Simulation summary

At the HSE06 (partly with r2SCAN force constants) + T-matrix and Boltzmann transport level, the point defect Fe_{In} in ZnInGaO4 (IGZO) (space group #160) (ordered structure, charge state +2, 3 unpaired electrons, free-carrier scattering neglected, defect concentration 1 × 10²⁰ cm⁻³) (remark: the same calculation in r2SCAN missed its lab check on dopants that give free carriers; the defect's scattering is probably a little low; leaves out scattering by the defect's spin or reorientation; the change in the bonds probably reaches beyond the atoms calculated; the real, disordered material conducts heat much less well) shows an in-plane (⊥ c) lattice thermal conductivity at 300 K of 22.6 W/(m K) and a κ_L ∥ c at 300 K of 16.9 W/(m K). According to PBEsol ΔSCF on r2SCAN+rVV10 geometries, a C atom (in C8H12Ir; bonded to 2 H and 2 C; one of 4 alike) of the adsorbed product of the step O-H* + Ir(EtCp)(cod) → O-Ir(cod)* + EtCpH (cod = 1,5-cyclooctadiene) on low-cristobalite SiO2 (101) facet terminated by single silanols at 4.9/nm² (surface coverage 0.61 nm⁻²) (remark: not checked against measurements; the product may have lower forms) has a core-level C 1s binding-energy shift (relative to C bonded to 2 H and 2 C in gaseous Ir(EtCp)(cod), 1.50 and 1.52 Å from its heavy neighbours) of -0.46 eV.